Simulation summary

| Compound | System | Method | Remark | Adsorption energy, defined as E(adsorbate/surface) − E(surface) − E(free adsorbate) [eV] |
|---|---|---|---|---|
| EtCOOH adsorbed on amorphous SiO2 with 2.1 OSiMe3 and 2.1 OH per nm² | coverage 0.69 per nm², intact | HSE06-D3//r2SCAN+rVV10 | not checked against measurements; distant slab atoms move, so it may depend on the cell's size; one small patch, and a learned potential made the glass; the surface is metastable, as it has a lower form; at best metastable, as a reacted form is lower in r2SCAN+rVV10 | -0.77 |